Calculated properties

HSE06 on r2SCAN geometries gives an O atom (bonded to 2 In, 1 Ga and 1 Zn at 1.83 to 2.23 Å) in a-InGaZnO4 model prepared by cooling at 270 K/ps (quenched structure 6, no defects) (remark: such values missed their lab check; a learned potential made the glass; the sign means little, as η is near 1) a ¹⁷O quadrupole coupling C_Q (eQV_zz/h) of 3.07 MHz.